Simulation summary

Crystal & System & Functional & Result \\
\hline
gaseous SnBr4 & name: tin tetrabromide & ωB97X-D3(BJ) & Sn-Br distance (center to ligand) 2.422 Å; smallest Br-Sn-Br angle 109 degrees; largest Br-Sn-Br angle 110 degrees \\
gaseous SnBrI2 & name: bromodiiodotin & ωB97X-D3(BJ) & Sn-Br distance 2.468 Å; Sn-I distance (center to ligand) 2.646 Å; smallest Br-Sn-I angle 107 degrees; largest Br-Sn-I angle 108 degrees; I-Sn-I angle 110 degrees \\
gaseous SnBrI2⁺ & singlet, cation of: bromodiiodotin & ωB97X-D3(BJ) & Sn-Br distance 2.373 Å; Sn-I distance (center to ligand) 2.541 Å; Br-Sn-I angle 118 degrees; I-Sn-I angle 123 degrees \\